DFT results

Compound & Case & Theory & Remark & Result \\
\hline
monoclinic Ga$_2$O$_3$ & $\mathrm{Zn_{Ga}}$–$\mathrm{Si_{Ga}}$ pair, charge 0, on the Ga site with 4 O at 1.84 to 1.87 Å & DFT-r2SCAN & such values missed their lab check, which had only other elements & initial-state contribution to the Ga 2p XPS binding-energy shift from the pristine crystal, averaged over 2 atoms 2.9 Å from the defect centre 0.06 eV; Ga 2p binding energy shift relative to defect-free bulk in the initial-state approximation (single atom 3.6 Å from the defect centre) -0.08 eV; Ga 2p binding energy shift relative to defect-free bulk in the initial-state approximation (single atom 4.2 Å from the defect centre) 0.22 eV; Ga 2p binding energy shift from the defect-free crystal in the initial-state approximation, for one atom 4.5 Å from the defect centre (lower value of 2 site types at this distance) -0.26 eV; initial-state chemical shift of the gallium 2p binding energy, referenced to the perfect lattice, for the atom with the higher value of 2 distinct kinds lying 4.5 Å from the centre of the defect 0.27 eV \\
GaAs & $\mathrm{N_{As}}$–$\mathrm{Cu_{Ga}}$ pair, charge -2 & DFT-r2SCAN & such values missed their lab check, which had only other elements; one k-point can split like atoms by about 0.3 eV & initial-state contribution to the Ga 2p XPS binding-energy shift from the pristine crystal, averaged over 3 atoms 2.5 Å from the defect centre -0.24 eV; initial-state contribution to the Ga 2p XPS binding-energy shift from the pristine crystal, averaged over 5 atoms 4.3 Å from the defect centre -0.61 eV \\